HSE06 on r2SCAN geometries predicts that a Zn atom (bonded to 4 O; 3.65 Å from the defect) at interstitial H (charge -1; as H on metal; nearest metals Zn at 1.6 Å, Zn at 1.8 Å, Zn at 3.0 Å, Zn at 3.6 Å and Ga at 3.7 Å) in amorphous oxide with a metal composition of In:Ga:Zn = 3:1:2 (remark: such values missed their lab check; a learned potential made the glass; usually not the lowest form at this charge; includes a lasting rearrangement of the glass) has a quadrupole coupling C_Q of ⁶⁷Zn of 13.2 MHz. r2SCAN gives a Zn atom (bonded to 4 O at 1.95 to 2.07 Å) in amorphous oxide with a metal composition of In:Ga:Zn = 1:1:4 (non-defective cell, melt-quench realization 5) (remark: such values missed their lab check; a learned potential made the glass; the sign means little, as η is near 1) a quadrupole coupling C_Q of ⁶⁷Zn of -15.4 MHz and a field-gradient asymmetry η of 0.90. r2SCAN gives a Zn atom (bonded to 4 O; 2.32 Å from the defect) at an O vacancy holding two H (charge 0; as two H on metals; the missing O was bonded to 1 In and 2 Ga; nearest metals Ga at 2.0 Å, Ga at 2.2 Å, In at 2.7 Å, In at 3.4 Å and In at 3.6 Å) in amorphous oxide with a metal composition of In:Ga:Zn = 3:1:1 (remark: such values missed their lab check; a learned potential made the glass) a quadrupole coupling C_Q of ⁶⁷Zn of -33.2 MHz and a field-gradient asymmetry η of 0.47. HSE06 on r2SCAN geometries gives a Zn atom (with a share of the trapped electrons; neighbours O at 2.03, 2.09 and 2.36 Å; nearest metal Zn at 2.40 Å; 2.82 Å from the defect) at an O vacancy holding one H (charge -1; as H on metal; the missing O was bonded to 2 Ga and 2 Zn; nearest metals Ga at 1.7 Å, Zn at 2.1 Å, Ga at 2.3 Å, Zn at 2.4 Å and Zn at 2.8 Å) in amorphous Ga-Zn oxide (Ga:Zn = 1:1) (remark: such values missed their lab check; a learned potential made the glass; it may ionize in a larger cell; metals trap two of the electrons) a quadrupole coupling C_Q of ⁶⁷Zn of 38.9 MHz and a field-gradient asymmetry η of 0.36. HSE06 on r2SCAN geometries predicts that a Zn atom (bonded to 4 O at 1.91 to 2.03 Å) in amorphous oxide with a metal composition of In:Ga:Zn = 5:1:6 (non-defective cell, melt-quench realization 6) (remark: such values missed their lab check; a learned potential made the glass) has a quadrupole coupling C_Q of ⁶⁷Zn of 30.7 MHz. HSE06 on r2SCAN geometries predicts that a Zn atom (with a share of the trapped electrons; neighbours O at 2.01, 2.02 and 2.05 Å; nearest metal In at 2.70 Å; 1.18 Å from the defect) at an O vacancy (charge 0; the missing O was bonded to 2 In and 1 Zn; nearest metals Zn at 1.2 Å, In at 1.9 Å, In at 2.1 Å, Zn at 3.2 Å and Zn at 3.4 Å) in indium zinc oxide (amorphous, 1 In per 3 Zn) (remark: such values missed their lab check; a learned potential made the glass) has a quadrupole coupling C_Q of ⁶⁷Zn of -15.5 MHz and a field-gradient asymmetry η of 0.33. r2SCAN predicts that a Zn atom (bonded to 4 O at 1.87 to 2.01 Å) in amorphous oxide with a metal composition of In:Ga:Zn = 1:3:2 (non-defective cell, melt-quench realization 8) (remark: such values missed their lab check; a learned potential made the glass) has a quadrupole coupling C_Q of ⁶⁷Zn of -25.0 MHz and a field-gradient asymmetry η of 0.67. HSE06 on r2SCAN geometries gives a Zn atom (bonded to 4 O at 1.92 to 2.04 Å) (the higher in coupling of 2 such) in indium zinc oxide (amorphous, 1 In per 2 Zn) (non-defective cell, melt-quench realization 7) (remark: such values missed their lab check; a learned potential made the glass) a quadrupole coupling C_Q of ⁶⁷Zn of 15.6 MHz. r2SCAN gives a Zn atom (bonded to 3 O and 1 H; to 4 O without the defect; 1.73 Å from the defect) at an O vacancy holding one H (charge -1; as H on metal; the missing O was bonded to 1 Ga and 3 Zn; nearest metals Ga at 1.8 Å, Zn at 1.9 Å, Zn at 2.5 Å, Zn at 2.9 Å and Zn at 3.3 Å) in amorphous oxide with a metal composition of In:Ga:Zn = 2:1:3 (remark: such values missed their lab check; a learned potential made the glass; it may ionize in a larger cell; metals trap two of the electrons, and in HSE06 such forms are almost never as stable as charge +1; the sign means little, as η is near 1) a quadrupole coupling C_Q of ⁶⁷Zn of -14.7 MHz and a field-gradient asymmetry η of 1. r2SCAN predicts that a Zn atom (bonded to 4 O; 3.69 Å from the defect) at interstitial H (charge -1; as a hydroxyl; nearest metals Ga at 2.3 Å, In at 2.5 Å, Ga at 2.5 Å, In at 2.6 Å and In at 2.9 Å) in amorphous oxide with a metal composition of In:Ga:Zn = 3:2:1 (remark: such values missed their lab check; a learned potential made the glass; metals trap two of the electrons, and in HSE06 such forms are almost never as stable as charge +1; includes a lasting rearrangement of the glass) has a quadrupole coupling C_Q of ⁶⁷Zn of -8.5 MHz and a field-gradient asymmetry η of 0.59. r2SCAN predicts that a Zn atom (bonded to 4 O at 1.92 to 2.01 Å) in gallium zinc oxide (amorphous, 1 Ga per 5 Zn) (non-defective cell, melt-quench realization 4) (remark: such values missed their lab check; a learned potential made the glass; the sign means little, as η is near 1) has a quadrupole coupling C_Q of ⁶⁷Zn of -11.8 MHz and a field-gradient asymmetry η of 0.92. r2SCAN gives a Zn atom (bonded to 4 O; 3.76 Å from the defect) at interstitial H (charge -1; as a hydroxyl; nearest metals Zn at 2.4 Å, Zn at 2.5 Å, Zn at 2.7 Å, Zn at 2.8 Å and Zn at 2.8 Å) in indium zinc oxide (amorphous, 1 In per 5 Zn) (remark: such values missed their lab check; a learned potential made the glass; it may ionize in a larger cell; metals trap two of the electrons, and in HSE06 such forms are almost never as stable as charge +1) a quadrupole coupling C_Q of ⁶⁷Zn of -27.6 MHz and a field-gradient asymmetry η of 0.65. HSE06 on r2SCAN geometries predicts that a Zn atom (bonded to 5 O; to 4 O without the defect; 2.69 Å from the defect) at an O vacancy holding one H (charge -1; as H on metal; the missing O was bonded to 3 Ga; nearest metals Ga at 1.5 Å, Ga at 2.0 Å, Zn at 2.7 Å, Ga at 2.8 Å and Zn at 3.4 Å) in amorphous Ga-Zn oxide (Ga:Zn = 2:1) (remark: such values missed their lab check; a learned potential made the glass; metals trap two of the electrons) has a quadrupole coupling C_Q of ⁶⁷Zn of -10.8 MHz. r2SCAN predicts that a Zn atom (bonded to 4 O; 3.06 Å from the defect) at interstitial H (charge -1; as a hydroxyl; nearest metals Zn at 2.4 Å, Zn at 2.5 Å, Zn at 2.8 Å, Zn at 2.8 Å and Zn at 2.8 Å) in indium zinc oxide (amorphous, 1 In per 1 Zn) (remark: such values missed their lab check; a learned potential made the glass; it may ionize in a larger cell; metals trap two of the electrons, and in HSE06 such forms are almost never as stable as charge +1) has a quadrupole coupling C_Q of ⁶⁷Zn of -16.1 MHz and a field-gradient asymmetry η of 0.79. LAK on r2SCAN geometries predicts that a Zn atom (bonded to 5 O; 3.33 Å from the defect) at an O vacancy holding one H (charge -1; as H on metal; the missing O was bonded to 1 In, 2 Ga and 1 Zn; nearest metals In at 1.6 Å, Ga at 2.0 Å, Ga at 2.1 Å, Zn at 2.7 Å and Ga at 3.5 Å) in amorphous oxide with a metal composition of In:Ga:Zn = 2:3:1 (remark: such values missed their lab check; a learned potential made the glass; it may ionize in a larger cell; metals trap two of the electrons, and in HSE06 such forms are almost never as stable as charge +1) has a quadrupole coupling C_Q of ⁶⁷Zn of 17.7 MHz. HSE06 on r2SCAN geometries predicts that a Zn atom (bonded to 5 O at 1.95 to 2.12 Å) in gallium zinc oxide (amorphous, 1 Ga per 2 Zn) (non-defective cell, melt-quench realization 6) (remark: such values missed their lab check; a learned potential made the glass) has a quadrupole coupling C_Q of ⁶⁷Zn of -22.7 MHz.